Computed values

GFN1-xTB (tight binding) gives CuPt-ordered In0.5Ga0.5P (R3m, No. 160) (-3.6% isotropic strain within the (10-10) plane) an elastic strain energy of 26.46 meV/atom and a mean in-plane stress σ∥ (positive = tensile) of -4.980 GPa.
DFT (PBEsol) gives TaSiC2 (P3m1, No. 156) a formation energy per atom of 0.04 eV atom⁻¹.
DFT (PBE) gives ordered In0.25Al0.75Sb (Pmm2, No. 25) (-0.75% isotropic strain within the (100) plane) (remark: without LO-TO splitting) a maximum zone-center phonon frequency (no LO-TO splitting) of 319 cm^-1.
AM05 predicts that Ca3CdF8 (Cmmm, No. 65) has a computed minimum direct energy gap of 5.280 eV.
vdW-DF2 gives Sc3Al2GaN6 (Pmm2, No. 25) a directional harmonic mean hole mass ⟨1/mh*⟩⁻¹ of 0.467 mₑ.
DFT (PBE) predicts that ErCo2P (Pnma, No. 62) has a length of lattice vector a of 6.823 Å, a unit-cell parameter b of 6.320 Å and a cell parameter along the c axis of 5.186 Å.
r2SCAN meta-GGA predicts that Ru4Ge3C (R3, No. 146) (remark: doubtful: it includes the strain energy of another functional's geometry) has a formation energy per atom of 0.06 eV atom⁻¹.
DFT (PBEsol) predicts that FeCoPtNi (Pmm2, No. 25) (-1.6% strain applied along the [010] axis) has a longest center-to-vertex distance in the Fe coordination polyhedron of 2.630 Å and an average strain perpendicular to the loading direction of 0.661 %.
DFT (PBE) gives SnZnPF (P4/mmm, No. 123) (remark: doubtful) a mean Fermi velocity ⟨vF⟩ of 8.080 10⁵ m/s.
PET-OMat-S (machine-learned potential) predicts that Li3LaBi2 (P-3m1, No. 164) (-2% isotropic strain within the (0001) plane) has an elastic strain energy of 5.219 meV/atom and a mean in-plane stress σ∥ (positive = tensile) of -1.686 GPa.
DFT (PBE) predicts that chalcopyrite AgAlSe2 (I-42d) has a K0 of 56 GPa.
DFT-LDA gives HfPb (Pm-3m, No. 221) an electronic DOS in a window of about ±0.2 eV centered on the Fermi energy of 1.238 states/eV per atom.
DFT (PBE) predicts that tetragonal tungsten trioxide (P4/nmm, No. 129) has an energy per atom referenced to the Pbca structure of 4.43 meV/atom.
DFT (PBEsol) predicts that B5Al3N8 (P3m1, No. 156) has a directional harmonic mean hole mass ⟨1/mh*⟩⁻¹ of 1.010 mₑ.
MACE-MPA-0 (machine-learned potential) gives BaSrZr2O6 (R3m) (+1.5% biaxial strain in the (0001) plane) a cell volume per atom of 15.4 Å^3/atom.
PET-OMAD-S (machine-learned potential) gives ordered Zr0.25Ti0.75Si2 (Pmm2, No. 25) a formation energy per atom of -0.69 eV atom⁻¹.